{"formula": "Cd4Hg3ZnS8", "sg": "Pm", "case": "neutral Hg vacancy (site 1 of 3), 32-atom cell, from the pure elements", "xc": "LDA", "remark": "doubtful: it includes the strain energy of another functional's geometry", "energy of formation [eV]": 3.04}
{"formula": "triclinic La3InSn3", "sg": "P-1", "case": "neutral In vacancy (V_In), 28-atom host supercell, chemical potentials taken from the elemental phases", "xc": "LDA", "remark": "doubtful: it includes the strain energy of another functional's geometry", "energy of formation [eV]": 1.39}
{"formula": "triclinic AgPt3Au4Al8", "sg": "P1", "xc": "PET-OMat-S (machine-learned potential)", "G_Hill [GPa]": 37.17, "Young's modulus (Voigt–Reuss–Hill average) [GPa]": 100.3, "frequency of the highest optical mode at Γ in the computed cell [cm^-1]": 341.9, "Poisson's ratio νH in the Hill approximation": 0.349, "longitudinal sound speed in the polycrystalline material [km s⁻¹]": 3.932, "polycrystalline shear wave velocity [km s⁻¹]": 1.896}
{"formula": "tetragonal OsO2Cl2", "sg": "I4/mmm", "case": "freestanding sheet, 1 layer thick", "xc": "HSE06+D3(BJ)", "remark": "doubtful", "D(E) averaged from about 0.2 eV below to about 0.2 eV above EF [states/eV per atom]": 0.351, "spin polarization ratio near the Fermi energy [%]": -30.10, "max. atomic spin moment ms [μB]": 0.472}
{"formula": "orthorhombic NbMoSe3Te", "sg": "Pmn21", "case": "freestanding sheet, 3-layer-thick film", "xc": "r2SCAN+rVV10", "D(E) averaged from about 0.2 eV below to about 0.2 eV above EF [states/eV per atom]": 0.732}
{"formula": "hexagonal Ti6MnP2", "sg": "P-62m", "case": "(10-10) surface, 5.9 Å slab", "xc": "PBEsol", "D(E) averaged from about 0.2 eV below to about 0.2 eV above EF [states/eV per atom]": 1.072, "spin polarization ratio near the Fermi energy [%]": -7.78, "max. atomic spin moment ms [μB]": 0.565}
{"formula": "CaLaCo4Ge4", "sg": "P4/mmm", "xc": "HSE06", "D(E) averaged from about 0.4 eV below to about 0.4 eV above EF [states/eV per atom]": 0.306}
{"formula": "tetragonal Hg5S2Se2Te", "sg": "I-4m2", "xc": "PBEsol", "remark": "without LO-TO splitting", "highest phonon wavenumber at q = 0 (without LO–TO splitting) [cm^-1]": 243}
{"formula": "orthorhombic ordered MoS0.5Se1.5", "sg": "Pmc21", "case": "freestanding sheet, 2-layer-thick film", "xc": "TASK", "remark": "doubtful", "ionization energy [eV]": 5.62}
{"formula": "In4GaAs5", "sg": "I-4", "xc": "r2SCAN", "calculated largest energy gap near the Fermi level [eV]": 0.215, "calculated ε(lowest unoccupied) − ε(highest occupied) [eV]": 0.215, "observed": "Ga0.2In0.8As (alloy, F-43m): band gap = 0.51 eV (film, 300 K, direct; epitaxial single crystal on (100) GaAs, n = 1e17-1e18 cm-3, electroreflectance)"}
{"formula": "rhombohedral Hf5N4", "sg": "R-3m", "case": "(10-11) surface, 11.0 Å slab", "xc": "PBEsol", "remark": "doubtful: the cells may differ in a second way, such as a distortion that only some of them made, so their differences needn't come from the stated change", "surface energy per unit area [J/m2]": 2.29}
{"formula": "Hf2TiS6", "case": "neutral Ti vacancy in a sheet, 36-atom cell", "xc": "HSE06", "calculated largest energy gap near the Fermi level [eV]": 0.814, "max. atomic spin moment ms [μB]": 0.463}
{"formula": "CaOCl", "sg": "C2/m", "case": "sheet, 1 layer", "xc": "vdW-DF-C09", "cleavage energy Ecl [J/m2]": 0.34}
{"formula": "tetragonal Ti4CrN5", "sg": "I4/mmm", "case": "(110) surface, 8.4 Å slab", "xc": "HISS", "remark": "not the ground state", "D(E) averaged from about 0.2 eV below to about 0.2 eV above EF [states/eV per atom]": 0.178, "spin polarization ratio near the Fermi energy [%]": -48.32, "max. atomic spin moment ms [μB]": 3.244}
{"formula": "CaPdNi3B", "sg": "P6/mmm", "case": "Ga substituting for B, 1 in 6", "xc": "r2SCAN", "D(E) averaged from about 0.4 eV below to about 0.4 eV above EF [states/eV per atom]": 0.554}
{"formula": "monoclinic Co2ZrTi2Ge4", "sg": "C2/m", "xc": "PET-OMat-S (machine-learned potential)", "formation enthalpy [eV atom⁻¹]": -0.55}
{"formula": "rhombohedral Na4CdAs2", "sg": "R-3m", "case": "(11-20) surface, 7.7 Å slab", "xc": "r2SCAN", "surface energy per unit area [J/m2]": 0.41}
{"formula": "tetragonal WTiO4", "sg": "I41md", "case": "(110) surface, 11.9 Å slab", "xc": "LDA", "workfunction [eV]": 5.11}
{"formula": "tetragonal YPdGa2Al4", "sg": "P4/mmm", "case": "neutral interstitial Y (Y_i), 32 atoms per supercell", "xc": "r2SCAN", "D(E) averaged from about 0.4 eV below to about 0.4 eV above EF [states/eV per atom]": 0.300}
{"formula": "monoclinic BaSbSe2F", "sg": "P21/c", "case": "freestanding sheet, 1 layer thick", "xc": "HSE12+SOC", "calculated band gap [eV]": 2.24}
{"formula": "NbCrN", "sg": "P4/nmm", "case": "Hf substituting for Nb, 1 in 8", "xc": "HSE12s", "D(E) averaged from about 0.4 eV below to about 0.4 eV above EF [states/eV per atom]": 0.256}
{"formula": "LaYTl2S4", "sg": "P2/m", "case": "neutral La-on-Tl antisite (site 1 of 2), 32-atom cell, from the pure elements", "xc": "r2SCAN", "energy of formation [eV]": -1.06}
{"formula": "Pt2NiCu3", "case": "(001) film, about 11 Å thick (on the ordered crystal's own axes), with Ru for the outermost Cu", "xc": "PBEsol", "magnetization M [μB per atom]": 0.31}
{"formula": "Ti2Ag", "sg": "I4/mmm", "case": "As substituting for Ti, 1 in 18", "xc": "LDA", "D(E) averaged from about 0.4 eV below to about 0.4 eV above EF [states/eV per atom]": 0.882}